Simulation summary

NiRh4Sr2Sb3 [No. 21], platinum substitutional on rhodium (PtRh) (site 2 of 3), sublattice concentration 1/12 by HSE06 (remark: doubtful) → substitution energy 0.15 eV
BiSn3Te4 [No. 166], neutral tin self-interstitial (Sn_i), 32-atom supercell by PBEsol → density of states within about 0.4 eV of the Fermi level 0.417 states/eV per atom
Ir2RhTe6 [No. 12] by TASK → density of states within about 0.4 eV of the Fermi level 0.237 states/eV per atom
AgScLa2 [No. 99], (110) slab, 20.1 Å thick by r2SCAN → work function 2.95 eV
AlPtSc [No. 62], (001) slab, 7.5 Å thick by HSE06 → calculated band gap 0.00 eV
Sr2NiGe [R3m], (11-20) surface, 10.5 Å film by r2SCAN → density of states within about 0.2 eV of the Fermi level 0.848 states/eV per atom
NbPt12Zn3 [P4/mmm], Ga substituting for Pt (site 2 of 5), 1 in 24 by TASK → density of states within about 0.4 eV of the Fermi level 0.550 states/eV per atom
Al2Se3 [P3m1], sheet, 1 layer by rVV10 → cleavage energy 0.40 J/m2
Ni12ZrHfSb2 [No. 139] by PBEsol → calculated band gap 0.00 eV
ZnIrTaMg [No. 216], (110) slab, 17.7 Å thick by r2SCAN+SOC → work function 4.42 eV
Ta2Ti [No. 139], (110) slab, 11.6 Å thick by r2SCAN → density of states within about 0.2 eV of the Fermi level 1.530 states/eV per atom
BaTiF6 [R-3m] by HISS+SOC → calculated band gap 7.83 eV
Zn4ZrHf [No. 71] by PET-OMAD-S (machine-learned potential) → formation energy -0.29 eV/atom
Zn2CdS3 [No. 8] by r2SCAN → lattice constant a 14.57 Å, lattice constant b 3.905 Å, lattice constant c 9.385 Å
Mo2WSe3Te3, neutral antisite selenium on the tellurium sublattice (SeTe) (next to 2 Mo and 1 W) in a sheet, 27 atoms per supercell, pure elements as reference by r2SCAN → formation energy -0.75 eV
Ga3NiCo2 [No. 123], (110) slab, 7.9 Å thick by HSE06 (remark: doubtful: it includes the strain energy of another functional's geometry) → surface energy 0.61 J/m2
AlNi5, (010) surface slab, ~11 Å thick ({110} of the parent cubic lattice) by PBEsol → work function 4.63 eV
AgBSe2 [I-42d] by HSE06 → formation energy -0.16 eV/atom
beta-MoGe2 [No. 139], (100) slab, 8.2 Å thick by r2SCAN+SOC → surface energy 2.06 J/m2
MnRaSbF [No. 129], (100) slab, 4.5 Å thick by PBEsol (remark: not the ground state) → surface energy 0.56 J/m2
InGaAl2NP3 [Cm] by SOGGA11 (remark: doubtful: it includes the strain energy of another functional's geometry) → energy of mixing from In2Al2NP3 and Ga2Al2NP3 in the P3m1 structure -3.338 meV/atom
Ga4In3P7 [No. 160] by HSE06 → formation energy -0.40 eV/atom
Zn6Nb2Ti [No. 191], neutral interstitial hydrogen (H_i), 27-atom supercell by PBEsol → density of states within about 0.4 eV of the Fermi level 0.541 states/eV per atom
CuSiO3 [No. 51], arsenic substitutional on oxygen (AsO) (2-fold site), sublattice concentration 1/24 by PBEsol+DMFT (remark: not the ground state) → largest lasting moment of a d shell in the paramagnet 0.869 μB, largest instantaneous moment of a d shell 0.968 μB